Calculations on orthorhombic Al₃P₂As (Pmn2₁, #31) with GFN1-xTB (tight binding) (remark: without LO-TO splitting) yield a highest-frequency Γ mode without LO–TO splitting of 424 cm-1.

With DFT-PBEsol, we obtain for trigonal Zn₂BePbS₄ (P3m1, #156) (remark: without LO-TO splitting) a highest-frequency Γ mode without LO–TO splitting of 523 cm-1.

With DFT (r2SCAN), we obtain for tetragonal ordered CuIn₀.₅Ga₀.₅Te₂ (I4̄2m, #121) (remark: without LO-TO splitting) a highest-frequency Γ mode without LO–TO splitting of 214 cm-1.

With SevenNet-0 (machine-learned potential), we obtain for cubic IrNbTaTi (F4̄3m, #216) (remark: without LO-TO splitting) a highest-frequency Γ mode without LO–TO splitting of 168 cm-1.